Calculated properties

DFT (r2SCAN) run on tetragonal Hf₂TaNi₉ (P4/mmm, tetragonal) finished: Hf 5d PDOS per atom integrated over occupied states = 3.2, mean energy of the filled hafnium 5d states measured from the Fermi level = -4.11 eV, Ta 5d PDOS per atom integrated over occupied states = 4.1, mean energy of the filled tantalum 5d states measured from the Fermi level = -4.19 eV, Ni 3d PDOS per atom integrated over occupied states = 8.8, mean energy of the filled nickel 3d states measured from the Fermi level = -2.96 eV
DFT (r2SCAN) run on WRhZn (P4/nmm) finished: W 5d PDOS per atom integrated over occupied states = 4.9, mean energy of the filled tungsten 5d states measured from the Fermi level = -2.76 eV, Rh 4d PDOS per atom integrated over occupied states = 8.4, mean energy of the filled rhodium 4d states measured from the Fermi level = -2.87 eV, Zn 3d PDOS per atom integrated over occupied states = 10, mean energy of the filled zinc 3d states measured from the Fermi level = -7.49 eV
r2SCAN+U run on FeOF (Pmc21) finished: Fe 3d PDOS per atom integrated over occupied states = 5.6, Fe 3d-band center vs. VBM (occupied states) = -5.46 eV, O 2p PDOS per atom integrated over occupied states = 5.1, O 2p-band center vs. VBM (occupied states) = -2.36 eV, F 2p PDOS per atom integrated over occupied states = 5.7, F 2p-band center vs. VBM (occupied states) = -4.15 eV
DFT (r2SCAN) run on La4ZnIn3 (P4/mmm) finished: La 5d PDOS per atom integrated over occupied states = 2.3, mean energy of the filled lanthanum 5d states measured from the Fermi level = -1.60 eV, La 4f PDOS per atom integrated over occupied states = 0.1, mean energy of the filled lanthanum 4f states measured from the Fermi level = -0.90 eV, Zn 3d PDOS per atom integrated over occupied states = 9.9, mean energy of the filled zinc 3d states measured from the Fermi level = -7.10 eV